Calculated properties

| Crystal | Space group | System | Theory | Result | experiment |
|---|---|---|---|---|---|
| zirconium tin selenide ZrSnSe4 | Cmc21 | nanosheet, 1 layer | HSE12s | calculated smallest direct gap 1.533 eV | - |
| ZrHf4S4Se6 | Cm | nanosheet, 1 layer | HISS | calculated smallest direct gap 1.827 eV | - |
| WO2F2 | Cc | - | rSCAN | calculated smallest direct gap 3.277 eV | - |
| magnesium cadmium sulfide Mg5CdS6 | C2/m | - | HSE06 | calculated smallest direct gap 3.083 eV | - |
| C | Fd-3m | (111) surface, 6.2 Å film, hydrogen-capped | HSE06 | calculated smallest direct gap 3.697 eV | bulk C (diamond, Fd-3m): smallest direct gap 7.3 eV (Γ25'v to Γ15c) |
| Zn3HgSSe3(010) | Cm | 4.0 Å film | HSE06 | calculated smallest direct gap 2.968 eV | - |
| HfSn2S4Se2 | C2/m | sheet, 3 layers | HSE12s | calculated smallest direct gap 1.588 eV; hole mass (harmonic mean over directions) 0.262 m_e | - |
| ZnGePAs(010) | Cc | 7.8 Å film | r2SCAN | calculated smallest direct gap 1.214 eV | - |